compound, symmetry, case, method, remark, result
Hg2Zn3Se2Te3, R3m, -, PBEsol, -, lowest optical phonon frequency at Γ (imaginary shown as negative) 19.87 cm^-1
Pb8S5Se3, P-1, "neutral S vacancy (site 2 of 3), 32-atom cell, from the pure elements", r2SCAN, -, E_f 2.4 eV
SrCaAuN, P21/m, "Mg substituting for Ca, 1 in 8", PBEsol, -, substitutional energy 0.5 eV
MgIrGe, P4/nmm, "point defect Cu(Ir), 1 out of 8", optPBE-vdW, -, D(E) averaged from about 0.4 eV below to about 0.4 eV above E_F 0.437 states/eV per atom
CaScTiPt2, I-4m2, "(100) surface, 10.9 Å film", r2SCAN, -, work function Φ 3.4 eV
Mg2Ir5GaB2, P4/mbm, "point defect Zn(Ga), 1 out of 4", PET-MAD-S 1.6 (machine-learned potential), -, substitutional energy 0.6 eV
Mo2NbVSe8, Pmm2, -, HSE06+D3(BJ), -, volume per atom 19 Å³/atom
La2Nb2O5S2, I4/mmm, -, TM, -, D(E) averaged from about 0.4 eV below to about 0.4 eV above E_F 0.376 states/eV per atom
YRh2Bi2, Pmmn, "(010) surface, 9.5 Å film", PET-MAD-S 1.6 (machine-learned potential), -, surface energy σ 0.7 J/m^2
Cd3Zn4S3Te4, R3m, "P substituting for S (site 2 of 3), 1 in 9", HSE06, doubtful: it includes the strain energy of another functional's geometry, substitutional energy 2.1 eV
Fr2PoCl4Br2, I4/mmm, "point defect Va(Br) (q = 0), 36-atom simulation cell, with respect to the elemental phases", PBEsol, -, E_f 2.0 eV
Pt4Au, I4/m, "(100) facet, slab thickness = 9.4 Å", HSE06, -, calculated E_gap 0.0 eV
Ni4Zn, R-3m, "(10-11) surface, 6.5 Å film", HISS, "doubtful: the cells may be in different spin or electronic states, so their differences needn't come from the stated change", D(E) averaged from about 0.2 eV below to about 0.2 eV above E_F 0.244 states/eV per atom; spin polarization around the Fermi energy -2.38 %; maximum local spin moment 0.963 μ_B
GdMn2Si2, I4/mmm, "(100) facet, slab thickness = 7.7 Å", r2SCAN, doubtful, work function Φ 4.2 eV
Cd4HgS2Se3, Cm, -, PBEsol, -, m_e* 0.04 m₀
Rh2Pt, P-3m1, "point defect Ag(Pt), 1 out of 9", r2SCAN, -, cell length a 2.727 angstrom; unit-cell parameter c 6.668 angstrom; ⟨d⟩ from the doped site to its 12 NNs 2.751 angstrom; per-atom volume change ΔV/V_0 0.377 %